DFT results

With PET-OMat-S (machine-learned potential), we obtain for monoclinic Sr2MgGeN [P21/m] (remark: without LO-TO splitting) a highest Γ-point phonon frequency of 495 cm-1.

With DFT (LDA), we obtain for MnFeCo4Ga2 [P4/mmm] (remark: without LO-TO splitting) a highest Γ-point phonon frequency of 313 cm-1.

With DFT-PBEsol, we obtain for cubic Sc3TiO [Pm-3m] (remark: not the ground state; without LO-TO splitting) a highest Γ-point phonon frequency of 405 cm-1.

With DFT-PBEsol, we obtain for tetragonal SrRu2Pb2 [I4/mmm] (remark: without LO-TO splitting) a highest Γ-point phonon frequency of 204 cm-1.

With SevenNet-l3i5 (machine-learned potential), we obtain for rhombohedral IrCu6 [R-3m] (remark: without LO-TO splitting) a highest Γ-point phonon frequency of 274 cm-1.

Calculations on tetragonal K3MnCl5 [I4/mcm] with HISS (remark: without LO-TO splitting) yield a highest Γ-point phonon frequency of 324 cm-1.

With PET-OMAD-S (machine-learned potential), we obtain for BaYPd4 [F-43m] (remark: without LO-TO splitting) a highest Γ-point phonon frequency of 230 cm-1.

With CHGNet 0.3.0 (machine-learned potential), we obtain for GeSi5 [P-3m1] (remark: without LO-TO splitting) a highest Γ-point phonon frequency of 401 cm-1.

Calculations on D022 TiAl3 with DFT-PBEsol (remark: without LO-TO splitting) yield a highest Γ-point phonon frequency of 349 cm-1.

With EAM (force field), we obtain for monoclinic FePd2Co2Pt4 [Cm] (remark: without LO-TO splitting) a highest Γ-point phonon frequency of 226 cm-1.

Calculations on rhombohedral KLi2LaBr6 [R3] with MACE-MPA-0 (machine-learned potential) (remark: without LO-TO splitting) yield a highest Γ-point phonon frequency of 222 cm-1.

Calculations on KAgH3 [I4/mmm] with vdW-DF2 (remark: without LO-TO splitting) yield a highest Γ-point phonon frequency of 1475 cm-1.

Calculations on orthorhombic Ga4AlInN6 [Cmmm] (+1.6% uniaxial deformation along [001]) with DFT-PBEsol (remark: without LO-TO splitting) yield a highest Γ-point phonon frequency of 680 cm-1.

Calculations on rhombohedral RuPt2AgCu4 [R-3m] with SevenNet-0 (machine-learned potential) (remark: without LO-TO splitting) yield a highest Γ-point phonon frequency of 201 cm-1.

With PET-OMat-S (machine-learned potential), we obtain for tetragonal Hf4CuAu3Ge8 [I-42m] (remark: without LO-TO splitting) a highest Γ-point phonon frequency of 198 cm-1.

Calculations on GeSi11 [P31m] with PET-OMAD-S (machine-learned potential) (remark: without LO-TO splitting) yield a highest Γ-point phonon frequency of 496 cm-1.

With HSE12s, we obtain for cubic RhSn2 [Fm-3m] (remark: without LO-TO splitting) a highest Γ-point phonon frequency of 166 cm-1.

Calculations on trigonal Ti2FeF9 [P-3m1] with CHGNet 0.3.0 (machine-learned potential) (remark: without LO-TO splitting) yield a highest Γ-point phonon frequency of 628 cm-1.

Calculations on cubic MnCo2Pb [Fm-3m] with MACE-MPA-0 (machine-learned potential) (remark: without LO-TO splitting) yield a highest Γ-point phonon frequency of 191 cm-1.

Calculations on orthorhombic Ga3Al4As6Sb [Imm2] with PET-MAD-S 1.6 (machine-learned potential) (remark: without LO-TO splitting) yield a highest Γ-point phonon frequency of 384 cm-1.

Calculations on rhombohedral Al5NAs2Bi2 [R3m] with PET-OMat-S (machine-learned potential) (remark: without LO-TO splitting) yield a highest Γ-point phonon frequency of 670 cm-1.

With SevenNet-l3i5 (machine-learned potential), we obtain for Sc3AlO6 [R3] (remark: without LO-TO splitting) a highest Γ-point phonon frequency of 645 cm-1.

With DFT-PBEsol, we obtain for rhombohedral CdTlSbS [R3m] (remark: without LO-TO splitting) a highest Γ-point phonon frequency of 229 cm-1.

Calculations on 9R-BaGeO3 [R-3m] with rigid-ion Morse (force field) (remark: without LO-TO splitting) yield a highest Γ-point phonon frequency of 882 cm-1.